Calculated properties

α-Al2O3(0001) bearing 15.3 bridging OH groups per nm², after uptake of 2.9 HF per nm², 1.37 nm² cell by r2SCAN+rVV10 (remark: a rebuilt layer, which a real surface needn't reach) => vacuum level shift relative to the unmodified surface, referenced to the electrostatic potential deep in the slab 0.90 eV
4H-SiC(0001), with one H on each top Si atom, after adsorbing 12.2 H per nm², 0.98 nm² cell by rev-vdW-DF2//r2SCAN+rVV10 (remark: a rebuilt layer, which a real surface needn't reach; on the hexagonally stacked one of this polytype's two terraces; r2SCAN+rVV10 missed its lab check on level shifts) => vacuum level shift relative to the unmodified surface, referenced to the electrostatic potential deep in the slab -0.33 eV